Simulation summary

HSE06 run on NiNb2O6 (nickel niobate) (space group P42/mnm, tetragonal) finished: magnetic moment = 0.00 μB/atom
r2SCAN+rVV10 run on BaY2O4 (barium yttrium oxide) (space group Pnma, orthorhombic) finished: bulk modulus = 128 GPa
r2SCAN run on (100) half-Heusler PdMgSb surface finished: surface energy = 1.03 J/m2
r2SCAN run on Sc4PtTe (space group Pnma) finished: bulk modulus = 81 GPa
r2SCAN run on ReTiB (space group P-62m, hexagonal) finished: shear modulus = 147 GPa, Young's modulus = 374 GPa
r2SCAN run on Co3Fe2Ge (space group P-3m1, trigonal) finished: spin polarisation of the current, negative for the minority spin = 95 %, lowest plasma frequency of any direction = 4.79 eV, highest plasma frequency of any direction = 5.48 eV, resistivity times mean free path = 15.3 10⁻¹⁶ Ω m², resistivity times mean free path, along the best axis = 13.7 10⁻¹⁶ Ω m², resistivity times mean free path, along the worst axis = 20.0 10⁻¹⁶ Ω m²
an optimally tuned hybrid (PBE-based, with a spin-orbit correction) run on Al4ZnS7 (space group Pmn21, orthorhombic) finished: theoretical excess of the least direct gap over the band gap, by the optimally tuned hybrid = 0.11 eV
r2SCAN run on AuBe5-type Ni5Zr finished: density = 8.70 g/cm³, energy above competing phases = 0 meV/atom, cohesive energy = 5.13 eV/atom, states at Fermi level = 0.68 per eV per atom
r2SCAN run on MnNiNd2Ca2O8 (space group Cmme, orthorhombic) finished: bulk modulus = 154 GPa
r2SCAN run on (110) CdAg2GeTe4 surface (space group I-4, tetragonal) (remark: on (110), next to Cd and Te) finished: barrier to splitting gaseous H2 in r2SCAN = 0.904 eV, transition-state energy for splitting H2 in r2SCAN = 0.90 eV
r2SCAN run on (11-20) Al2MnSi surface (space group P63/mmc, hexagonal) finished: work function = 4.44 eV
optB86b-vdW run on NbHTe2 (space group R3m, rhombohedral) finished: magnetic moment = 0.00 μB/atom
r2SCAN+rVV10 run on Cd8Zn3IrTe12 (space group P1) finished: density = 6.06 g/cm³, energy above competing phases = 107 meV/atom, cohesive energy = 2.61 eV/atom
r2SCAN run on TiAlLiO4 (space group Imma, orthorhombic) finished: magnetic moment = 0.00 μB/atom
the study of a defect (r2SCAN, against HSE06's band edges) run on Sc5La3O12 (space group Ia-3d, cubic), vanadium atom occupying a Sc lattice site finished: defect's formation energy in mid-gap, under the growth that favours it = -1.69 eV
r2SCAN+rVV10 run on rock-salt LaN (space group Fm-3m) finished: magnetic moment = 0.00 μB/atom